First-principles data

1. free-standing (011) slab of polar orthorhombic (Pca21) Hf0.5Zr0.5O2 with 8 cation layers, in-plane cell relaxed, areas from the as-cut cell, no adsorbates, polar axis along [001], Hf and Zr on alternating planes, faces identified by the as-cut polarization: r2SCAN+rVV10 (remark: not checked against measurements; the film left that phase as it relaxed, and what it became depends on the search) surface excess energy per unit area relative to the parent crystal, averaged over both sides 1.347 J m⁻², energy with respect to the bulk monoclinic (P21/c) phase 432.7 meV per cation, vacuum level difference between the polar faces (positive minus negative) 0.00 eV
2. amorphous Ga2O3, O atom (bonded to 3 Ga; 2.84 Å from the defect) at interstitial H (charge -1; as H on metal; nearest metals Ga at 1.6 Å, Ga at 2.4 Å, Ga at 2.6 Å, Ga at 2.9 Å and Ga at 2.9 Å): r2SCAN meta-GGA (remark: such values missed their lab check; a learned potential made the glass; the structure isn't a minimum in HSE06; usually not the lowest form at this charge) electric quadrupole coupling constant C_Q of the O-17 nucleus -4.85 MHz, η_Q 0.86